| Formula | Case | Theory | Remark | Result |
|---|---|---|---|---|
| amorphous Ga-Zn oxide (Ga:Zn = 1:1) | O atom (bonded to 1 Ga and 3 Zn; 2.61 Å from the defect) at an O vacancy with one H 2.5 Å away (charge -1; as H on metal; the missing O was bonded to 1 Ga and 2 Zn; the metals nearest to the vacant site are Ga at 1.6 Å, Zn at 1.7 Å, Zn at 2.2 Å, Ga at 2.9 Å and Ga at 3.3 Å) | LAK on r²SCAN geometries | such values missed their lab check; a learned potential made the glass; metals trap two of the electrons | oxygen-17 quadrupolar coupling C_Q 3.21 MHz |
| amorphous In-Ga-Zn-O (In:Ga:Zn = 5:1:6) | O atom (bonded to 2 In and 1 Ga; to 2 In and 2 Ga without the defect; 3.04 Å from the defect) at interstitial H (charge +1; as a hydroxyl; nearest metals In at 2.6 Å, In at 2.7 Å, In at 2.7 Å, Zn at 2.9 Å and Ga at 2.9 Å) | DFT-r2SCAN | such values missed their lab check; a learned potential made the glass; includes a lasting rearrangement of the glass | oxygen-17 quadrupolar coupling C_Q 3.58 MHz; electric field gradient asymmetry parameter 0.71 |
| amorphous In-Ga-Zn oxide (In:Ga:Zn = 1:2:1) | O atom (bonded to 2 Ga and 2 Zn at 1.85 to 2.17 Å), defect-free, quenched sample 8 | DFT-r2SCAN | such values missed their lab check; a learned potential made the glass | oxygen-17 quadrupolar coupling C_Q -2.02 MHz; electric field gradient asymmetry parameter 0.33 |
| amorphous In-Ga-Zn-O (In:Ga:Zn = 2:3:1) | O atom (bonded to 1 In, 2 Ga and 1 Zn at 1.88 to 2.33 Å), defect-free, quenched sample 6 | HSE06 on r²SCAN geometries | such values missed their lab check; a learned potential made the glass | oxygen-17 quadrupolar coupling C_Q 4.19 MHz |